| formula | space group | system | method | remark | result |
|---|---|---|---|---|---|
| gaseous tris(cyclopentadienyl)lanthanum (LaCp3) | - | C atom (bonded to H, 2 C and La; one of 15 alike), gas phase, single molecule | r²SCAN ΔSCF on r²SCAN+rVV10 geometries | its lab check passed, but lacked some of these elements | C 1s CEBE (vs. vacuum, calibrated to one measured line) 289.61 eV; EB(C 1s) − EB(C 1s of C bonded to 4 H in gas-phase CH4) -1.23 eV; initial-state component of the C 1s binding energy shift with respect to C coordinated by 4 H atoms in gaseous CH4 0.46 eV; final-state contribution to the C 1s core-level shift relative to C bonded to 4 H in gas-phase CH4 -1.69 eV |
| F-for-O substitution in amorphous Ga-Zn oxide with 5 Ga to every 1 Zn | - | O site, d(Ga–O) = 1.82, 1.84, 1.95 Å in the defect-free cell | hybrid DFT (HSE06) | a learned potential made the glass; not checked against measurements; one site in one model; may include the glass's own relaxation; the ion has left its site, so it's more like an interstitial near a neutral vacancy | (+1/-1) transition level below the conduction band 0.13 eV |
| a-InGaZnO (In:Ga:Zn = 1:3:6) | - | Zn atom (bonded to 4 O; 2.61 Å from the defect) at an O vacancy holding one H (charge -1; as H on metal; the missing O was bonded to 1 Ga and 2 Zn; nearest metals Ga at 1.5 Å, Zn at 1.7 Å, Zn at 1.8 Å, Zn at 2.7 Å and Ga at 3.3 Å) | HSE06 on r²SCAN geometries | such values missed their lab check; a learned potential made the glass; metals trap two of the electrons, and in HSE06 such forms are almost never as stable as charge +1 | ⁶⁷Zn C_Q 28.6 MHz |
| gaseous InMe3(OMe2) | - | name: (dimethyl ether)trimethylindium | ωB97M-V without VV10//ωB97X-D3(BJ) | - | dipole moment 3.27 D |
| HfSiO4 | I41/amd, tetragonal | Va_Hf defect, charge -1, spin 1/2, about C1 symmetry, nucleus: Hf with 8 O at 2.10 to 2.26 Å, 4.55 Å from the atom with the most spin | hybrid DFT (HSE06) | this charge is never the stable one | N↑ − N↓ in the atom's Voronoi cell 0.000 electrons |
| InAgLi2 | F-43m, cubic | r2SCAN-relaxed structure | DFT (r2SCAN) | - | average carrier speed at the Fermi level 11.3 ×10⁵ m/s |
| bare (0001) face of ruthenium | - | reaction SiMe2(nOct)(NMe2) → C12H28NSi* + H* (by C-H scission; SiMe2(nOct)(NMe2) = (dimethylamino)dimethyl(octyl)silane), in-plane cell area 1.57 nm² | optB88-vdW//r²SCAN+rVV10 | not checked against measurements | reaction energy to the adsorbed products relative to the separated reactants (annealed surface) -2.39 eV |
| Cu | Fm-3m, cubic | Ag_Cu–F_Cu defect pair, periodic simulation cell of 108 sites | PBEsol on rescaled r²SCAN geometries | the same calculation in r2SCAN missed its lab check on indium's pairs in Cu and Ag | binding energy Eb in the most energetically favorable arrangement identified (positive values indicate attraction) 0.159 eV |
| extra Mo atom in phosphosilicate glass with one P to eight Si | - | q = +2 e, Fermi level in mid-gap, arithmetic mean over the global-minimum sites of the cells | PBEsol on r²SCAN geometries | not checked against measurements; the glass is a bond-switching model | solution energy referenced to bulk Mo 5.30 eV; dissolution energy with respect to a free Mo atom -1.82 eV |
| clean (001) face of HfO2 in the monoclinic phase | - | Cl atom (bonded to 2 Hf of the surface) of reacted BCl3 (split into BCl2 (on Hf and O) and Cl (on Hf)), areal coverage of 0.95 per square nanometer | r²SCAN+rVV10 | the surface is metastable, as it has a lower form; other products may be lower | shortest Cl–Hf bond length to the surface 2.57 angstrom; distance from Cl to the farthest surface Hf atom bonded to it 2.59 angstrom; height relative to the topmost heavy atom of the surface before adsorption 0.9 angstrom |
| a-SiO2 (4.1 OH/nm²) | - | C atom (in C3H7AlO; bonded to H, O and 2 C) of the adsorbed product of the step O-H* + O-AlMe(OiPr)* → (O)2Al(OiPr)* + CH4 (earlier: AlMe2(OiPr) monomer binds at O-H and loses Me as CH4), areal coverage of 0.69 per square nanometer | r²SCAN ΔSCF on r²SCAN+rVV10 geometries | not checked against measurements; one small patch, and a learned potential made the glass; the surface is metastable, as it has a lower form; the product may have lower forms | C 1s CLS (zero at C attached to H, O and 2 C in gas-phase Me2AlOiPr) 0.59 eV; initial-state part of the C 1s shift (relative to C bonded to H, O and 2 C in gaseous AlMe2(OiPr)) 1.05 eV; final-state (screening) part of the C 1s shift (relative to C bonded to H, O and 2 C in gaseous AlMe2(OiPr)) -0.46 eV |
| InN | P63mc, hexagonal | threading edge dislocation (TED), Burgers vector 1/3⟨11-20⟩, line along [0001], glide plane (1-100), core structure: 4 ring, dipole array with cores 20 Å apart | LAK on r²SCAN geometries | the same calculation in r2SCAN missed its lab check; the cell has little or no gap, so it may not be converged | dislocation core energy difference from the r2SCAN lowest-energy core reconstruction 0.025 eV/Å |
| gaseous TeO2Br2⁻ | - | doublet, anion of: dibromodioxotellurium | ωB97X-D3(BJ) | - | r(Te-O) (center to ligand) 1.788 angstrom; r(Te-Br) (center to ligand) 2.679 angstrom; Br–Te–Br valence angle 129 deg; bond angle ∠(Br–Te–O) 104 deg; O–Te–O valence angle 112 deg |
| P segregant at the Ta-terminated Cu(111)/WC-type TaN(0001) coincidence interface | - | interfacial solute density of one atom per 0.66 nm², 4:3 surface cells in coincidence at 30°, TaN side strained by -0.6% and -0.6% | DFT (PBEsol) | the same calculation in r2SCAN missed its lab check; an idealized interface, with no sites tried inside the TaN; the conductor would break within itself first | change in ideal work of separation per segregant atom, Rice-Wang thermodynamic model, segregant on the Cu fracture surface (negative if embrittling) -0.15 eV |
| nitrogen diffusing along a symmetric Σ3 (111)[1-10] tilt boundary in FCC rhodium | - | - | DFT (r2SCAN) | this method missed its lab check | migration activation energy Em of the N interstitial along [1-10] 1.07 eV; migration activation energy Em of the N interstitial along [11-2] 1.07 eV |
| gaseous MoCl5 in the saturated vapor over solid Mo2Cl10 | - | molecular crystal, SG Pnma, 4 f.u./primitive cell | rev-vdW-DF2 | this method missed its lab check on differences between like compounds; melting and decomposition are ignored; the crystal's vibrations may need more k-points; the crystal's electronic state is unsure; this functional's sublimation energies depend on the pseudopotentials | mole fraction at T(P_vap = 1 Torr) 1 |